crystal & space group & method & remark & E$_f$ [eV/atom] \\
\hline
AlTa$_4$Te$_8$ & F$\bar{4}$3m, cubic & optB88-vdW & doubtful: it includes the strain energy of another functional's geometry & -0.32 \\
Co$_2$Ta & Fd$\bar{3}$m, cubic & r²SCAN & doubtful & -0.12 \\